Simulation summary

[r²SCAN+rVV10] single-silanol-terminated (101) surface of α-cristobalite SiO₂ with a hydroxyl density of 4.9 nm⁻², etch step (*O)GeF3 + HF(g) → *OH + GeF4(g) (HF breaking the last Ge-O back bond; once the site has reacted with 2 HF; Ge in place of the reacting Si atom; the site also has a dative bond to *OH), 1.63 nm² supercell (remark: this method missed its lab check on barriers; the reference surface relaxed to a lower form; the saddle covers only part of the step): activation barrier (from the adsorbed state) = 0.76 eV, transition-state energy (relative to the separated reactants) = 0.21 eV, overall barrier (largest rise from any state to a later one, desorption included) = 1.01 eV
[RPBE//r²SCAN+rVV10] hydrogen-terminated silicon (111) with one Si-H bond per top-layer atom, etch step (*Si)SiH2F + H2O(g) → *SiH + SiH2F(OH)(g) (H2O breaking the last Si-Si back bond), 1.15 nm² supercell (remark: r2SCAN+rVV10 missed its lab check on barriers): activation barrier (from the adsorbed state) = 1.20 eV, transition-state energy (relative to the separated reactants) = 1.27 eV, reverse barrier (from the adsorbed products) = 2.10 eV, overall barrier (largest rise from any state to a later one, desorption included) = 1.27 eV